We ran MS1 on MgZnSe₂ (Cm) and found that its cell volume per atom is 24.7 Å³/atom. We ran DFT-PBEsol on LiAgSO₄ (I4̄) and found that its cell volume per atom is 13.8 Å³/atom. When ZrMnZn₂Cu₂ (Imm2) is calculated with PET-OMat-S (machine-learned potential), the cell volume per atom is 14.5 Å³/atom. We ran SevenNet-0+D3(BJ) (machine-learned potential) on LaY₂Sc₃O₉ (Cm) and found that its cell volume per atom is 12.9 Å³/atom.